Crystal; Space group; Case; Method; Remark; Result
ordered LaGa0.8Al0.2; P4/mmm, #123; (101)-oriented surface, 3.6 Å film; r2SCAN+SOC; doubtful: it includes the strain energy of another functional's geometry; surface energy 1.10 J/m2
NbAu2; I4/mmm, #139; Zr_Nb, 1 in 9; vdW-DF2; doubtful: it includes the strain energy of another functional's geometry; ΔE_sub -1.24 eV